Computed values

Ti5S4 (I4/m); TM; electronic density of states near the Fermi level (within about 0.4 eV): 0.747 states/eV per atom
SnPd5 (Cmmm), point defect Sn(Pd) (q = 0) (site 1 of 3), 36-atom cell; MS-PBEl; electronic density of states near the Fermi level (within about 0.4 eV): 0.638 states/eV per atom
OsO2Cl2, point defect Se(Cl) in a sheet, 1 in 8; GGA-PBEsol; electronic density of states near the Fermi level (within about 0.4 eV): 0.573 states/eV per atom; electron spin polarization in an energy window around EF: 1.48 %; total magnetic moment per cell: 0.973 μB; largest atomic spin magnetic moment: 0.152 μB
Cu2Zr2GeSiSb2 (P-4m2); r²SCAN; electronic density of states near the Fermi level (within about 0.4 eV): 0.222 states/eV per atom
AlPd14Nb (P4/mmm), point defect V(Pd) (q = 0) (site 2 of 5), 32-atom cell; r²SCAN; electronic density of states near the Fermi level (within about 0.4 eV): 0.935 states/eV per atom
Nb3Mo2 (I4/mmm), neutral Mo vacancy, 25-atom cell; rev-vdW-DF2; electronic density of states near the Fermi level (within about 0.4 eV): 0.877 states/eV per atom
Rb4PtAsP (C2/m); GGA-PBEsol; electronic density of states near the Fermi level (within about 0.4 eV): 0.686 states/eV per atom; excess enthalpy over a mechanical mixture of R-3m Rb4PtAs2 and R-3m Rb4PtP2: -0.682 meV per atom
Ni3Pt5Si8 (Pm), point defect V(Pt) (q = 0) (site 1 of 5), 32-atom cell; BLYP; electronic density of states near the Fermi level (within about 0.4 eV): 0.262 states/eV per atom